{"formula": "amorphous InGaZnO4 generated with a cooling rate of 270 K/ps", "case": "O atom (bonded to 1 In, 2 Ga and 1 Zn at 1.91 to 2.34 Å), defect-free, quenched sample 4", "xc": "HSE06 on r2SCAN geometries", "remark": "such values missed their lab check; a learned potential made the glass", "C_Q (e²qQ/h) of ¹⁷O [MHz]": 2.46}
{"formula": "amorphous Ga-Zn-O with Ga:Zn = 1:2", "case": "O atom (bonded to 1 Ga and 3 Zn; to 1 Ga and 2 Zn without the defect; 3.21 Å from the defect) at interstitial H (charge -1; as a hydroxyl; nearest metals Ga at 2.3 Å, Zn at 2.3 Å, Zn at 2.4 Å, Zn at 2.6 Å and Zn at 2.7 Å)", "xc": "DFT-r2SCAN", "remark": "such values missed their lab check; a learned potential made the glass; metals trap two of the electrons, and in HSE06 such forms are almost never as stable as charge +1; includes a lasting rearrangement of the glass", "C_Q (e²qQ/h) of ¹⁷O [MHz]": -3.18, "ηQ": 0.29}
{"formula": "In-Ga-Zn oxide (amorphous, 2:1:1 metal atomic ratio)", "case": "O atom (bonded to 3 In and 1 Ga; 2.99 Å from the defect) at an O vacancy (charge 0; the missing O was bonded to 3 In and 1 Zn; nearest metals Zn at 1.7 Å, In at 2.1 Å, In at 2.1 Å, In at 2.6 Å and In at 3.5 Å)", "xc": "HSE06 on r2SCAN geometries", "remark": "such values missed their lab check; a learned potential made the glass", "C_Q (e²qQ/h) of ¹⁷O [MHz]": -2.73}